Compound & Symmetry & Functional & Remark & Maximum zone-center phonon frequency (no LO-TO splitting) [cm-1] \\
\hline
YLaAl$_2$O$_6$ & P$\bar{3}$m1 & MACE-MPA-0 (machine-learned potential) & without LO-TO splitting & 840 \\